crystal  space group  system  theory  remark  result
TaIrCo  P63/mmc  (10-10) slab, 14.6 Å thick film  r²SCAN  -  average nearest-neighbor distance 2.450 Å; vertical distance between the film's topmost and bottommost nuclei 13.10 Å; minimum interatomic distance 2.252 Å
NiGeP3  Cc  (010) slab, 21.1 Å thick film  r²SCAN  -  average nearest-neighbor distance 2.234 Å; vertical distance between the film's topmost and bottommost nuclei 19.77 Å; minimum interatomic distance 2.093 Å
ordered Mg0.5Cd0.5Te  R3m  (11-20) slab, 4.6 Å thick film  HSE06  -  average nearest-neighbor distance 2.735 Å; vertical distance between the film's topmost and bottommost nuclei 2.837 Å; minimum interatomic distance 2.714 Å
Sc2PdCu2  I4/mmm  (100) slab, 9.9 Å thick film  r²SCAN  -  average nearest-neighbor distance 2.632 Å; vertical distance between the film's topmost and bottommost nuclei 8.268 Å; minimum interatomic distance 2.496 Å
TiTaNbRh  F-43m  (110) slab, 6.7 Å thick film  r²SCAN  -  average nearest-neighbor distance 2.684 Å; vertical distance between the film's topmost and bottommost nuclei 4.691 Å; minimum interatomic distance 2.618 Å
CrPd8  I4/mmm  (110) surface, 11.6 Å film  r²SCAN  not the ground state  average nearest-neighbor distance 2.706 Å; vertical distance between the film's topmost and bottommost nuclei 9.624 Å; minimum interatomic distance 2.674 Å
LaRhSn2  Cmcm  (100) slab, 4.5 Å thick film  r²SCAN  -  average nearest-neighbor distance 2.788 Å; vertical distance between the film's topmost and bottommost nuclei 3.420 Å; minimum interatomic distance 2.695 Å
FePt2Zn  P4/mmm  (110) slab, 5.9 Å thick film  GGA-PBEsol  -  average nearest-neighbor distance 2.606 Å; vertical distance between the film's topmost and bottommost nuclei 4.314 Å; minimum interatomic distance 2.570 Å
V3Cu  Cmmm  (010) slab, 9.7 Å thick film  r²SCAN  -  average nearest-neighbor distance 2.451 Å; vertical distance between the film's topmost and bottommost nuclei 7.846 Å; minimum interatomic distance 2.414 Å
BaIrPdIn2  P4/nmm  (100) slab, 7.0 Å thick film  r²SCAN  -  average nearest-neighbor distance 2.779 Å; vertical distance between the film's topmost and bottommost nuclei 5.050 Å; minimum interatomic distance 2.604 Å
La4N2O  R-3m  (11-20) slab, 3.6 Å thick film  r²SCAN  -  average nearest-neighbor distance 2.322 Å; vertical distance between the film's topmost and bottommost nuclei 2.173 Å; minimum interatomic distance 2.263 Å
Ta3S4  P63/m  (0001) surface, 5.0 Å film  r²SCAN  -  average nearest-neighbor distance 2.405 Å; vertical distance between the film's topmost and bottommost nuclei 4.035 Å; minimum interatomic distance 2.295 Å
BaSrBiAt  R3m  (11-20) slab, 7.5 Å thick film  HSE06  -  average nearest-neighbor distance 3.340 Å; vertical distance between the film's topmost and bottommost nuclei 5.216 Å; minimum interatomic distance 3.210 Å
BaNbRhO6  P312  (11-20) slab, 5.3 Å thick film  r²SCAN  -  average nearest-neighbor distance 1.923 Å; vertical distance between the film's topmost and bottommost nuclei 5.124 Å; minimum interatomic distance 1.766 Å
Mg6InBi5  P-1  (010) slab, 19.6 Å thick film  GGA-PBEsol  -  average nearest-neighbor distance 2.989 Å; vertical distance between the film's topmost and bottommost nuclei 18.02 Å; minimum interatomic distance 2.931 Å
MnAlB  C2/m  (010) slab, 7.3 Å thick film  r²SCAN  -  average nearest-neighbor distance 1.978 Å; vertical distance between the film's topmost and bottommost nuclei 6.232 Å; minimum interatomic distance 1.588 Å
MoCoNi2  I4/mmm  (100) slab, 5.2 Å thick film  r²SCAN  -  average nearest-neighbor distance 2.468 Å; vertical distance between the film's topmost and bottommost nuclei 3.758 Å; minimum interatomic distance 2.424 Å
ordered InP0.5As0.5  Pmc21  (010) slab, 21.9 Å thick film  HSE06  -  average nearest-neighbor distance 2.572 Å; vertical distance between the film's topmost and bottommost nuclei 20.13 Å; minimum interatomic distance 2.546 Å
ScAgSe2  P212121  (001) surface, 19.6 Å film  HSE06  -  average nearest-neighbor distance 2.648 Å; vertical distance between the film's topmost and bottommost nuclei 19.35 Å; minimum interatomic distance 2.527 Å
Hf2NiCu3Ga2  P3m1  (11-20) slab, 6.2 Å thick film  r²SCAN  -  average nearest-neighbor distance 2.504 Å; vertical distance between the film's topmost and bottommost nuclei 4.549 Å; minimum interatomic distance 2.391 Å
MgTaIrZn  F-43m  (110) slab, 17.7 Å thick film  r²SCAN  -  average nearest-neighbor distance 2.664 Å; vertical distance between the film's topmost and bottommost nuclei 16.21 Å; minimum interatomic distance 2.557 Å
Rb3Bi  -  (110) film, about 10 Å thick, with Na for the outermost Rb  GGA-PBEsol  -  average nearest-neighbor distance 3.577 Å; distance between the outermost atomic planes 6.341 Å; substituent–host nearest-neighbor distance in the film 3.542 Å
Hf2TiNi2  Immm  (001) slab, 4.2 Å thick film  r²SCAN  -  average nearest-neighbor distance 2.428 Å; vertical distance between the film's topmost and bottommost nuclei 2.991 Å; minimum interatomic distance 2.350 Å
MoRu6  -  (001)-oriented film, t_film ≈ 12 Å, surface ∥ parent {210}_cubic, outermost Ru → Fe  GGA-PBEsol  -  average nearest-neighbor distance 2.543 Å; distance between the outermost atomic planes 10.50 Å; substituent–host nearest-neighbor distance in the film 2.433 Å